Crystal & Symmetry & System & Functional & Remark & Result \\
\hline
Ru(0001) with a quarter monolayer of atomic oxygen adsorbed at hcp hollows in a (2×2) arrangement & - & C atom (bonded to 3 F and C) of intact adsorbed CF3COOH, at a coverage of 0.99/nm² & r²SCAN ΔSCF on r²SCAN+rVV10 geometries & its lab check passed, but had no case like this & binding energy E$_b$ of the carbon 1s level with respect to the Fermi energy after calibration to one experimental line 292.18 eV \\
surface reaction between WCl$_6$* and AlH$_2$* giving WCl$_5$* and AlH$_2$Cl* on tungsten (110) & - & - & harmonic transition-state theory on r²SCAN+rVV10//rev-vdW-DF2 & the same calculation in rev-vdW-DF2 missed its lab check on barriers; only an estimate, as no saddle converged & log₁₀(k$_1$/s⁻¹), forward step, per site with θ = 1 for each adsorbed reactant, T = 200 °C 9.7; log₁₀(k$_1$/s⁻¹), forward step, per site with θ = 1 for each adsorbed reactant, T = 300 °C 10.2; log₁₀(k$_1$/s⁻¹), forward step, per site with θ = 1 for each adsorbed reactant, T = 400 °C 10.6; log10 of the site-normalized backward rate constant in s⁻¹ at unit coverages, 300 °C -25.5 \\
the gas-phase dissociation WO2H → W(O)H + O & - & - & ωB97M-V//ωB97X-D3(BJ) & not checked against measurements & bond dissociation energy at 0 K 7.22 eV \\
the gas-phase dissociative electron attachment e⁻ + CH2ClI → CH2I⁻ + Cl & - & - & B2GP-PLYP-D3(BJ)//ωB97X-D3(BJ) & not checked against measurements & 0 K thermochemical threshold energy 2.26 eV \\
adsorbate-free Mo (110) facet & - & C atom (bonded to H, 2 C and Mo, and to Mo of the surface; C-C 1.44 to 1.48 Å, C-Mo 2.40 Å, C-surface Mo 2.55 Å; one of 2 alike) of intact adsorbed Mo(C6H6)2, at a coverage of 0.89/nm² & PBEsol ΔSCF on r²SCAN+rVV10 geometries & not checked against measurements; partly dissociated, with a bond stretched by over 18%; at best metastable, as a reacted form is lower & core-level C 1s binding-energy shift (relative to C bonded to H, 2 C and Mo in gaseous Mo(C6H6)2, after adding the adsorbate-free surface's work function) -0.76 eV \\
O-vacancy defect near the interface of an amorphous Al$_2$O$_3$ film on amorphous SiO$_2$ & - & z = 1.7 Å into a-SiO$_2$ (z = 0 at interface 1), bonding neighbors: 2 Si & DFT-r2SCAN & one site in one model; not converged with the cell's size; the same calculation in HSE06 missed its lab check & thermodynamic charge-state transition energy (+2/0) measured from the valence band top of amorphous Al$_2$O$_3$ 1.80 eV \\
cubic InAs & F-43m & F$_{\mathrm{As}}$, charge state +2, off-center F, free-carrier scattering neglected & r²SCAN + T-matrix and Boltzmann transport & this method missed its lab check on dopants that give free carriers; the defect's scattering is probably a little low; the host's gap nearly or wholly closes in this functional; rough, as a distortion around the defect is nearly unstable & n$_{defect}$ for a 10% reduction in κ$_L$ at room temperature 1.4e+18 cm⁻³; n$_{defect}$ for a 50% reduction in κ$_L$ at room temperature 2.8e+19 cm⁻³ \\
monoclinic P21/c Hf$_{0.5}$Zr$_{0.5}$O$_2$ doped with 3.12% Ce on the cation sites & - & relaxed lattice parameters and positions (zero stress), one Zr$_{16}$Hf$_{15}$CeO$_{64}$ SQS, no configurational averaging & DFT-PBEsol & not checked against measurements & ΔE vs. Pca2_1 -49.4 meV per formula unit \\
Ir_W substitutional defect in amorphous W$_2$N & - & site-averaged & RPBE on r²SCAN geometries & not checked against measurements; a learned potential made the glass; some hops differ from the host atom's; sites were chosen for an easy hop of the host's atom & attractive interaction energy with a neighbouring W vacancy (negative if repulsive) 0.03 eV \\
clean Si(001)-2×1, strained by +3.0% in its plane & - & reaction Te (adatom) + Si (top layer) → Te (top layer) + Si (adatom) (an adatom's exchange into the top layer), 2.51 nm² cell & HSE06-D3(BJ)//r²SCAN+rVV10 & not checked against measurements; a bare dimer is flat rather than buckled in some state; on this stretched face a flat dimer may be lower & energy of the products relative to the reactants 0.58 eV; reaction energy to the product at the most stable site found 0.41 eV \\
Cu$_2$O(100) with 5.6 bridging OH/nm² (model of native copper oxide) & - & bis(acetylacetonato)dicarbonylruthenium adsorbed, supercell area 1.43 nm², p$_{gas}$ = 10 Pa & transition-state theory on r²SCAN+rVV10 & not checked against measurements & log10 of the equilibrium fractional coverage by the intact molecule at 250 °C, ignoring reactions -5.2 \\
hydroxylated α-Al$_2$O$_3$(0001) surface with 15.3 bridging OH groups per nm² & - & band of the O-H stretch of weakly hydrogen-bonded OH bonded to two Al (the lower in wavenumber of 2 such; one mode per cell) at the reacting site after the step O-H* + SiMe2(NMe2)2 → O-SiMe2(NMe2)* + HNMe2, in-plane cell area of 1.4 nm² & DFT-PBEsol & the product may have lower forms & mean internuclear distance r of the bonds taking part in the stretch 0.969 Å \\
rutile TiO2 with 1 Hf for Ti in 8 formula units & - & (101) film clamped to the lattice of IrO2, space group P-1, the ideal rutile cell's axes & DFT (LDA) & the same calculation in PBEsol on the r2SCAN+rVV10 structure missed its lab check; for one orientation of the dopants & electronic contribution to the permittivity along a 7.21; ε$_∞$ along b 6.92; optical dielectric constant along the c axis 8.20 \\
SiF$_2$I⁻ + Br dissociation channel of electron attachment to an isolated SiF$_2$BrI molecule & - & - & r²SCAN-D4//ωB97X-D3(BJ) & not checked against measurements & 0 K thermochemical threshold energy 1.27 eV \\
gas-phase reaction MoOCl → MoO + Cl & - & - & RPBE//PBE0-D3(BJ) & - & molar enthalpy of reaction at 298 K 445.5 kJ mol⁻¹ \\
amorphous Ga-Zn-O with Ga:Zn = 1:1 & - & Zn atom (neighbours O at 1.87, 1.89 and 2.02 Å; H at 1.90 Å; nearest metal Zn at 2.74 Å; 1.9 Å from the defect) at interstitial H (charge 0; as H on metal; nearest metals Zn at 1.8 Å, Zn at 1.9 Å, Zn at 2.2 Å, Zn at 2.6 Å and Zn at 2.8 Å) & LAK on r²SCAN geometries & a learned potential made the glass; the structure isn't a minimum in HSE06; the isotropic part lacks core polarization; this form is never the stable one in HSE06 & isotropic value of the ⁶⁷Zn hyperfine A tensor -39.1 MHz; principal value of A(⁶⁷Zn) with the smallest magnitude -29.2 MHz; ⁶⁷Zn HFC tensor principal value of intermediate magnitude -37.4 MHz; largest-magnitude principal value of the ⁶⁷Zn hyperfine tensor -50.5 MHz \\
tetragonal PbTiO3 & P4mm & interstitial Mg & DD-RSH-CAM & a lower state may be missing; this method missed its lab check on levels & emission FWHM at room temperature for hole capture in charge state +1 0.74 eV \\
H-terminated 4H-SiC(000-1) & - & reaction CH3(g) + H* → CH4(g) (abstraction by a radical) at a surface C atom, A = 0.98 nm² per surface cell & r²SCAN+rVV10 & - & transition-state interatomic distance of the C–H bond made in the reaction 1.42 Å; TS bond length of the C–H bond that is cleaved 1.28 Å; lower-bound estimate of the transition structure's imaginary frequency 1317 1/cm \\
gas-phase dissociative ionization e⁻ + GeH2(NHMe2) → GeH2 + HNMe2⁺ + 2 e⁻ & - & - & PBE0-D3(BJ)//ωB97X-D3(BJ) & not checked against measurements & 0 K thermochemical threshold energy 9.29 eV \\
unsupported (10-10) nanosheet of 3 cation layers taken from the wurtzite polymorph of ZnO (P6_3mc) & - & bare surfaces & r²SCAN+rVV10 & this method missed its lab check & cation layer 1–2 spacing change vs. bulk (layer 1 at surface, avg. of both sides) -4.0 % \\
amorphous In-Ga-Zn-O (In:Ga:Zn = 5:1:6) & - & Zn atom (with a share of the trapped electrons; neighbours O at 1.97, 2.04 and 2.05 Å; nearest metal In at 2.73 Å; 5.01 Å from the defect) at interstitial H (charge -1; as a hydroxyl; nearest metals Zn at 2.3 Å, In at 2.6 Å, In at 2.8 Å, Zn at 2.9 Å and In at 2.9 Å) & HSE06 ΔSCF on r²SCAN geometries & not checked against measurements; a learned potential made the glass; it may ionize in a larger cell; metals trap two of the electrons, and in HSE06 such forms are almost never as stable as charge +1; without the cell's charged background, about 0.2 eV higher per unit of positive charge & Zn 2p core-level binding energy shift relative to the Zn average in the defect-free film -0.33 eV \\
F⁻-promoted hydrolytic cleavage of the Si–N bond of SiF$_3$-N(SiH$_3$)$_2$ (a cluster representing silicon nitride) in water & - & microsolvated by 3 extra waters, 1 mol/L etchant, associative route & r²SCAN-D4/SMD//B3LYP-D4 & this method missed its lab check; ωB97M-V's Si-N barriers are far below those from measured etch rates & largest free energy barrier at 25 °C measured from the reactants or any preceding on- or off-pathway minimum 57.1 kJ mol⁻¹; common logarithm of the transition-state theory (TST) rate per bond per second in 1 molar etchant at 25 °C 2.8 \\
Zr-O bond breaking by H2O in the water-solvated Zr(OH)$_2$F-OZr(OH)$_3$ cluster model of ZrO$_2$ & - & hydrolysis pathway, in pure water, 3 extra water molecules treated explicitly & LC-ωPBE-D3(BJ)/SMD//B3LYP-D4 & this method missed its lab check; includes the metal's uptake of water; the metal may hold too few waters; forms with a further bridge, which can be much lower, were left out & reactant-complex free energy at 25 °C, referenced to the free reactants -89.3 kJ mol⁻¹; Gibbs free energy of activation for Zr–O bond cleavage at 25 °C relative to the separated reactants -34.7 kJ mol⁻¹; Gibbs free energy of the product complex relative to the separated reactants at 25 °C -56.3 kJ mol⁻¹ \\
interstitial H near the interface of HfO$_2$/SiO$_2$ on Si(001) & - & 6.5 Å on the Si side of interface 1, the top Si(001) face under SiO$_2$, coordinated by 2 Si at charge +1 and by 1 Si at charge -1 & HISS & one site in one model; shallow levels aren't counted; its depth differs with its charge & energetically favored charge state with E$_F$ at the VBM of silicon 1 e; equilibrium charge state at E$_F$ = E$_C$ in Si -1 e \\
Br-terminated Si(100)-(2×1) (one Br per dimer atom) & - & one impact of a neutral 50 eV Ar atom, incident at 75° from the normal, on a line that passes 1.68 Å from Br 2.1 Å above the top and 0.29 Å from Br 2.1 Å above the top, slab at 0 K, depths below the host's highest atom, negative above it & r²SCAN molecular dynamics & one trajectory, not a mean & potential energy change at 0.8 fs -0.02 eV; potential energy change at 5 fs -0.02 eV; potential energy change at 9.2 fs -0.01 eV; potential energy change at 13.4 fs -0.01 eV; potential energy change at 17.6 fs 0.01 eV; potential energy change at 21.7 fs 0.18 eV \\
a shorted capacitor of polar (Pca21) ZrO2 (001) between Ni-ended NiSi2(001) electrodes & - & 8 cation planes thick, fluorite-type NiSi2 strained to fit the film, abrupt single-domain model, polarization counted from cubic fluorite & r²SCAN+rVV10 & not checked against measurements & bulk-averaged out-of-plane polar cation–anion offset Δz$_{bulk}$ 0.29 Å \\
H-terminated Ge(100)-(2×1) (one H per dimer atom) & - & gain peak (mostly the Ge-H stretch of GeH bonded to three Ge) in the infrared difference spectrum (after less before, reacting groups only, field normal to the surface, 20 cm-1 line width) of the step Ge-H* + Hf(NEtMe)4 → Ge-Hf(NEtMe)3* + HNEtMe, in-plane cell area of 1.3 nm² & r²SCAN+rVV10 & the product may have lower forms & harmonic vibrational wavenumber ν̃ 2042 1/cm \\
pair of neutral Ca and Sc atoms in vacuum & - & lowest electronic state found, head-on collision, vs. center-of-mass energy & scalar-relativistic CCSD(T) & not checked against measurements & closest-approach distance at 1 eV 2.565 Å; closest-approach distance at 10 eV 1.618 Å; closest-approach distance at 30 eV 1.296 Å; closest-approach distance at 100 eV 0.965 Å; closest-approach distance at 300 eV 0.720 Å; closest-approach distance at 1000 eV 0.4814 Å \\
underdense amorphous InGaZnO$_4$ of density 5.53 g/cm³ & - & O atom (bonded to 4 In; 3.59 Å from the defect) at an O vacancy (charge 0; the missing O was bonded to 2 In and 1 Zn; nearest metals In at 1.6 Å, In at 1.9 Å, Zn at 3.4 Å, Zn at 3.4 Å and Zn at 3.5 Å) & HSE06 on r²SCAN geometries & such values missed their lab check; a learned potential made the glass & ¹⁷O quadrupole coupling constant (C_Q) 2.22 MHz \\
electron-impact ion-pair formation from gas-phase NbO(NH$_2$)$_2$ yielding NbO(NH$_2$)⁺ and NH$_2$⁻ & - & - & r²SCAN-D4//ωB97X-D3(BJ) & not checked against measurements & 0 K thermochemical threshold energy 10.71 eV \\
a single Co adatom at an A step (with a square microfacet) of Ni(111) & - & - & RPBE & - & adatom energy at the step bottom relative to the terrace -0.871 eV \\
second intermediate in the aqueous cleavage of the Si-O bond of SiF3-OSiH3 (a cluster model of SiO2) by HF with acetic acid & - & 3 further explicit waters, etchant at 1 mol/L, its parts already together, associative path; at this point: adduct & ωB97M-V/SMD//B3LYP-D4 & - & Wiberg index of the scissile Si–O bond to the leaving group 0.40; intrinsic atomic orbital (IAO) charge on the Si center 1.99 e; IAO charge on the leaving O -0.84 e \\